First-principles data

When Mn at the Ru(0001)/bcc Ta(110) coincidence interface (most stable site, solute coverage 1 per 0.76 nm², surface-cell ratio 6:5, rotation angle 19.5°, Ta strain 0.2% and -1.8%) is calculated with r2SCAN (remark: an idealized interface, with no sites tried inside the Ta), the solute-to-nearest-Ru distance for the Mn solute is 2.61 Å, the Bader charge of solute Mn is 0.71 e, the on-site moment of the Mn solute by Hirshfeld population analysis is 3.19 μ_B and the Voronoi volume of the Mn solute is 13.6 Å3.